Simulation summary

[MS-PBEl] Pt4Ni4NbTa3 (Pmm2) (remark: doubtful: it includes the strain energy of another functional's geometry): enthalpy of mixing ΔH_mix from the Pmmn end members NbNiPt and TaNiPt = 1.942 meV per atom
[r2SCAN] Pt2Ni2NbTa (Pmm2) (remark: doubtful: it includes the strain energy of another functional's geometry): enthalpy of mixing ΔH_mix from the Pmmn end members NbNiPt and TaNiPt = 1.944 meV per atom